formula  space group  case  method  mean outward shift of the defect site's first shell of neighbours [Å]  largest shift of a host atom [Å]
Na6MnCl8  Fm-3m  neutral Cl vacancy (6-fold site), 30-atom cell  PBEsol  0.010  0.013
orthorhombic lithium orthotitanate  Cmcm  neutral missing oxygen atom (site 2 of 2), 36-site supercell  PBE  0.096  0.171
cubic trilithium antimonide  Pm-3m  neutral missing lithium atom (site 1 of 2), 32-site supercell  r²SCAN  -0.020  0.120
rhombohedral WSiC<sub>2</sub>  R3m  neutral missing carbon atom (3-fold site), 28-site supercell  PBEsol  -0.185  0.486
trigonal HfTi<sub>2</sub>N<sub>3</sub>  P-3m1  neutral missing nitrogen atom (next to 6 Ti), 24-site supercell  r²SCAN  0.067  0.067
HfSiO4  Cmmm  neutral Si vacancy, 24-atom cell  PBEsol  0.327  0.505
tetragonal ordered PbSe<sub>0.2</sub>Te<sub>0.8</sub>  I4/mmm  neutral lead-on-tellurium antisite (site 1 of 2), 30-site supercell  PBEsol  0.005  0.232
1T-HfS2  P-3m1  neutral S vacancy, 27-atom cell  PBE+D3(BJ)  0.311  0.312
ferroelectric lithium metaniobate  -  neutral missing niobium atom, 40-site supercell  PBEsol  0.311  0.638
rhombohedral tin triphosphide  R-3m  neutral tin-on-phosphorus antisite, 32-site supercell  PBE  0.180  0.182
Ba3Mn2O8  R-3m  neutral Ba vacancy (6-fold site), 26-atom cell  r²SCAN  0.104  0.153
BaCd2P2  P-3m1  neutral P vacancy, 30-atom cell  PBE  -0.132  0.272
ThRu2B2  Fddd  neutral B vacancy, 30-atom cell  r²SCAN  -0.160  0.297
triclinic Na<sub>2</sub>AgBi<sub>3</sub>S<sub>6</sub>  P-1  neutral silver-on-sodium antisite, 24-site supercell  PBE  -0.058  0.094
rhombohedral CoCu<sub>5</sub>  R-3m  neutral copper-on-cobalt antisite, 24-site supercell  PBEsol  0.021  0.022
cubic Laves phase HfCo<sub>2</sub>  -  neutral cobalt-on-hafnium antisite, 24-site supercell  PBE  -0.052  0.245
2H-tungsten(IV) selenide  -  neutral tungsten-on-selenium antisite, 24-site supercell  rev-vdW-DF2  -0.113  0.113
monoclinic ZnCd<sub>2</sub>SSe<sub>2</sub>  Cm  neutral missing zinc atom, 30-site supercell  PBE  -0.010  0.172
rhombohedral copper chromium disulfide  R3m  neutral sulfur-on-copper antisite, 28-site supercell  PBEsol  0.139  0.334
trigonal LaIn<sub>2</sub>N<sub>3</sub>  P-3m1  neutral missing lanthanum atom, 24-site supercell  PBEsol  0.125  0.134
Li2Mg4PtNi  R-3m  neutral Pt-on-Mg antisite (next to 4 Li, 1 Ni and 3 Pt), 32-atom cell  PBE  -0.065  0.263
rhombohedral MgCdSn<sub>2</sub>O<sub>6</sub>  R3  neutral missing cadmium atom, 40-site supercell  PBE  0.088  0.176
Nb2WMoS8  Pmm2  neutral Mo-on-S antisite (site 4 of 4), 24-atom cell  r2SCAN+rVV10  -0.035  0.169
tetragonal Re<sub>2</sub>Al  I4/mmm  neutral missing aluminum atom, 27-site supercell  PBEsol  -0.013  0.068